Task: estimate the r2SCAN+rVV10 result for the reaction MoO2Cl2 → MoO2Cl* + Cl* at a full inhibitor layer of butanoic acid (bound by nPrCOOH → C4H7O* + O* + ½ H2; 3.9 per nm²) on Mo (110), bare (in-plane cell area 1.54 nm²) (remark: not checked against measurements; the inhibitors move aside, over an unknown barrier).
Answer: reaction energy to the adsorbed products, relative to the separated reactants -1.45 eV

Task: estimate the optB88-vdW//rev-vdW-DF2 result for the reaction Ru(CH2CHCHCH2)(PhEt)* → Ru(CH2CHCHCH2)* + PhEt* on Ru(0001) (PhEt: ethylbenzene) (remark: this method puts whole depositions too far uphill).
Answer: reaction energy at infinite separation of the adsorbed species -0.91 eV